Calculated properties

cubic Mo₄GaTe₄Se₄ [F4̄3m], (001) plane strained biaxially by -1.5% by HSE06 -> largest local magnetic moment (spin contribution) 0.236 Bohr magnetons
tetragonal BaEuCu₂Se₂F₂ [P4mm], (001) plane strained biaxially by +2% by mBEEF -> largest local magnetic moment (spin contribution) 6.746 Bohr magnetons